First-principles data

According to HSEsol, chalcopyrite CdGeAs2 (I-42d) has a magnetic moment of 0.00 μB/atom.